First-principles data

According to BLYP, AgBi (space group Pmma) has a density of states within about 0.4 eV of the Fermi level of 0.463 states/eV per atom.

At the HISS level, LaAuAlGa2 (space group Imm2, orthorhombic) shows a density of states within about 0.4 eV of the Fermi level of 0.198 states/eV per atom.

At the BEEF-vdW level, Co2GaGe (space group Fm-3m) shows a density of states within about 0.4 eV of the Fermi level of 0.480 states/eV per atom, a spin polarisation near the Fermi level of 14.72 % and a largest spin moment on one atom of 0.650 μB.

According to AM05, MgCd2Ga (space group Cmcm) has a density of states within about 0.4 eV of the Fermi level of 0.318 states/eV per atom.

At the LDA level, Pd4CoNi (space group P4/nmm, tetragonal) shows a density of states within about 0.4 eV of the Fermi level of 1.350 states/eV per atom, a spin polarisation near the Fermi level of -49.83 % and a largest spin moment on one atom of 1.934 μB.

According to r2SCAN+D3(BJ), ordered ZrSnS2.5SeTe0.5 (space group P3m1, trigonal) (4 + 4 superlattice) has a density of states within about 0.4 eV of the Fermi level of 0.155 states/eV per atom.

At the EV93 level, ordered RuSi0.5Ge0.5 (space group P-3m1, trigonal) (3 + 3 superlattice) shows a density of states within about 0.4 eV of the Fermi level of 0.231 states/eV per atom.

At the r2SCAN+SOC level, Ba8PbGeP2 (space group P4/mmm, tetragonal) (2 + 2 superlattice) shows a density of states within about 0.4 eV of the Fermi level of 0.536 states/eV per atom.

According to r²SCAN, UBiTe (space group P4/nmm, tetragonal) has a density of states within about 0.4 eV of the Fermi level of 0.928 states/eV per atom, a spin polarisation near the Fermi level of 83.37 % and a largest spin moment on one atom of 2.722 μB.

According to r2SCAN+SOC, HfRuSi (space group P-6m2, hexagonal) has a density of states within about 0.4 eV of the Fermi level of 0.615 states/eV per atom.

According to GGA-PBEsol, Hf4C (space group Pm-3m, cubic) has a density of states within about 0.4 eV of the Fermi level of 1.132 states/eV per atom.

According to mTASK, LaFePdSb2 (space group P4/nmm, tetragonal) has a density of states within about 0.4 eV of the Fermi level of 0.695 states/eV per atom.

At the r²SCAN level, UCuP2 (space group P4/nmm, tetragonal) shows a density of states within about 0.4 eV of the Fermi level of 0.599 states/eV per atom, a spin polarisation near the Fermi level of 75.14 % and a largest spin moment on one atom of 2.184 μB.

According to GGA-PBEsol, Cu3AsSe2S2 (space group P-42m) (2 + 2 superlattice) has a density of states within about 0.4 eV of the Fermi level of 0.430 states/eV per atom.

According to GGA-PBEsol, ordered Ba0.5Sr0.5NiZnSi2 (space group C222, orthorhombic) has a density of states within about 0.4 eV of the Fermi level of 0.498 states/eV per atom.

According to HSE, HfRuGe (space group P-6m2, hexagonal) has a density of states within about 0.4 eV of the Fermi level of 0.453 states/eV per atom.

According to rVV10, ordered Ta0.5Nb0.5S2 (space group P-3m1, trigonal) (1 + 1 superlattice) has a density of states within about 0.4 eV of the Fermi level of 0.524 states/eV per atom, a shear modulus (Hill average) of 30.42 GPa, a Young's modulus (Hill average) of 75.22 GPa, an elastic constant C11 of 152.7 GPa, an elastic constant C12 of 33.17 GPa and an elastic constant C13 of 15.30 GPa.

According to BEEF-vdW, LaSc3As4 (space group Cmmm, orthorhombic) has a density of states within about 0.4 eV of the Fermi level of 0.153 states/eV per atom.

At the GGA-PBEsol level, NbMnFe (space group Imma) shows a density of states within about 0.4 eV of the Fermi level of 1.416 states/eV per atom.

At the r2SCAN+SOC level, AgIn (space group Pnma, orthorhombic) shows a density of states within about 0.4 eV of the Fermi level of 0.304 states/eV per atom.

According to r²SCAN, TaNb2Si2 (space group P4/mbm, tetragonal) has a density of states within about 0.4 eV of the Fermi level of 0.508 states/eV per atom.

According to GGA-PBEsol, Ag4InGa (space group C2/m) (2 + 2 superlattice) (remark: doubtful: the k-mesh, or the interpolation on it, may be too coarse) has a density of states within about 0.4 eV of the Fermi level of 0.292 states/eV per atom.

According to GGA-PBEsol, InCrFCl2 (space group P4/mmm, tetragonal) has a density of states within about 0.4 eV of the Fermi level of 0.171 states/eV per atom, a spin polarisation near the Fermi level of 98.81 %, a shear modulus (Hill average) of 22.87 GPa, a Young's modulus (Hill average) of 60.05 GPa, an elastic constant C11 of 83.98 GPa and an elastic constant C12 of 28.47 GPa.

At the HSE level, Ca3MgN (space group Pm-3m, cubic) shows a density of states within about 0.4 eV of the Fermi level of 0.508 states/eV per atom, a shear modulus (Hill average) of 32.07 GPa, a Young's modulus (Hill average) of 77.65 GPa, an elastic constant C11 of 79.59 GPa, an elastic constant C12 of 27.28 GPa and an elastic constant C44 of 36.76 GPa.

According to HSE, TiAlB4 (space group P6/mmm, hexagonal) (2 + 2 superlattice) has a density of states within about 0.4 eV of the Fermi level of 0.153 states/eV per atom.

At the AM05 level, ordered Nb3Te0.5S0.5 (space group Pm-3, cubic) (1 + 1 superlattice) shows a density of states within about 0.4 eV of the Fermi level of 0.553 states/eV per atom.

At the r²SCAN level, TiZnGa (space group P63/mmc) shows a density of states within about 0.4 eV of the Fermi level of 0.417 states/eV per atom, a shear modulus (Hill average) of 86.43 GPa, a Young's modulus (Hill average) of 210.2 GPa, an elastic constant C11 of 245.4 GPa, an elastic constant C12 of 81.14 GPa and an elastic constant C13 of 64.63 GPa.

According to LDA, La2Lu2Ge2O (space group I4/mmm, tetragonal) has a density of states within about 0.4 eV of the Fermi level of 0.749 states/eV per atom.

According to GGA-PBEsol, D022 VPd3 (space group I4/mmm) has a density of states within about 0.4 eV of the Fermi level of 0.900 states/eV per atom, a spin polarisation near the Fermi level of 15.32 % and a largest spin moment on one atom of 0.348 μB.

According to HSE, Ca2Cu3Ga (space group R-3m) has a density of states within about 0.4 eV of the Fermi level of 0.406 states/eV per atom.

According to AM05, Sc3Sb2Te (space group P-3m1) has a density of states within about 0.4 eV of the Fermi level of 0.432 states/eV per atom.

At the LDA level, Ru2NiAl (space group Fm-3m, cubic) shows a density of states within about 0.4 eV of the Fermi level of 1.052 states/eV per atom.